First-principles data

baddeleyite-type hafnia, hafnium-site tin, charge +1, spin 1/2, about C1 symmetry, nucleus: O with 1 Sn at 2.03 Å and 2 Hf at 2.05 to 2.15 Å, 2.73 Å from the atom with the most spin / r²SCAN on HSE06 geometries / ¹⁷O quadrupolar coupling constant C<sub>Q</sub>: -2.70 MHz / integrated spin magnetization in the atom's Voronoi volume: 0.041 electrons
bixbyite indium(III) oxide in Ia-3, oxygen-site sulfur, charge +3, spin 1/2, about C1 symmetry, nucleus: O with 4 In at 2.20 to 2.26 Å, 2.78 Å from the atom with the most spin / r²SCAN on HSE06 geometries (remark: this charge is never the stable one) / ¹⁷O quadrupolar coupling constant C<sub>Q</sub>: -1.99 MHz / integrated spin magnetization in the atom's Voronoi volume: 0.135 electrons
alpha-quartz silicon dioxide in P3<sub>2</sub>21, boron–fluorine complex (B<sub>Si</sub>–F<sub>O</sub>), charge -1, spin 1/2, about C1 symmetry, nucleus: O with 2 Si at 1.61 Å, 3.62 Å from the atom with the most spin / r²SCAN on HSE06 geometries (remark: this charge is never the stable one) / ¹⁷O quadrupolar coupling constant C<sub>Q</sub>: -5.20 MHz / integrated spin magnetization in the atom's Voronoi volume: 0.012 electrons
monoclinic zirconium dioxide in P2<sub>1</sub>/c, nitrogen in an interstitial position, charge 0, spin 1/2, about C1 symmetry, nucleus: O with 1 N at 1.38 Å and 3 Zr at 2.18 to 2.35 Å, 1.38 Å from the atom with the most spin / r²SCAN on HSE06 geometries (remark: this charge is never the stable one) / ¹⁷O quadrupolar coupling constant C<sub>Q</sub>: -9.53 MHz / integrated spin magnetization in the atom's Voronoi volume: 0.201 electrons
wurtzite ZnO in P63mc, Mn on Zn's site, charge +2, spin 3/2, about Cs symmetry, nucleus: O with 1 Mn at 1.82 Å and 3 Zn at 2.04 to 2.12 Å, 1.82 Å from the atom with the most spin, mean of 2 alike / r²SCAN on HSE06 geometries / ¹⁷O quadrupolar coupling constant C<sub>Q</sub>: -1.89 MHz / integrated spin magnetization in the atom's Voronoi volume: 0.078 electrons
alpha-Al2O3 in R-3c, C on Al's site next to N on O's site, charge +1, spin 1/2, about C1 symmetry, nucleus: O with 3 Al at 1.80 to 1.93 Å, 2.49 Å from the atom with the most spin / r²SCAN on HSE06 geometries (remark: this charge is never the stable one) / ¹⁷O quadrupolar coupling constant C<sub>Q</sub>: 1.77 MHz / integrated spin magnetization in the atom's Voronoi volume: 0.239 electrons
IGZO in P2/m, oxygen-site selenium, Ga and Zn ordered in rows, charge +3, spin 1/2, on the O site with 1 Ga and 3 In at a mean 2.15 Å, about C1 symmetry, nucleus: O with 1 Se at 1.84 Å, 1 Ga at 1.93 Å and 1 Zn at 2.11 Å, 1.84 Å from the atom with the most spin / r²SCAN on HSE06 geometries (remark: this charge is never the stable one) / ¹⁷O quadrupolar coupling constant C<sub>Q</sub>: -7.27 MHz / integrated spin magnetization in the atom's Voronoi volume: 0.040 electrons
zircon-type ZrSiO<sub>4</sub>, zirconium monovacancy, charge -3, spin 1/2, about Cs symmetry, nucleus: O with 1 Si at 1.63 Å and 2 Zr at 2.13 to 2.32 Å, 2.86 Å from the atom with the most spin, mean of 2 alike / PBEsol on HSE06 geometries (remark: this charge is never the stable one; the state is in doubt; the sign means little, as η is near 1) / ¹⁷O quadrupolar coupling constant C<sub>Q</sub>: 2.52 MHz